According to transition-state theory on r2SCAN+rVV10, the reaction [C6H5S]* + HfCl4 → Cl* + [C6H5S]HfCl3 at a full inhibitor layer of benzenethiol (bound by PhSH + OH* → C6H5S* + H2O; 4.2 per nm²), less one molecule per cell, on amorphous HfO2 surface with an OH density of 6.7 nm⁻² (1.19 nm² cell, gas at 10 Pa) (remark: not checked against measurements; from a constrained structure, not a true saddle; in the adsorbed product the ligand only bridges to the surface; one patch of a glass that a learned potential made; the products lie above the transition state; with estimated vibrations) has a log10 of the net rate per site in s⁻¹, ignoring competing reactions (150 °C) of 3.6, a log10 of the net rate per site in s⁻¹, ignoring competing reactions (250 °C) of 3.6 and a log10 of the net rate per site in s⁻¹, ignoring competing reactions (350 °C) of 3.0.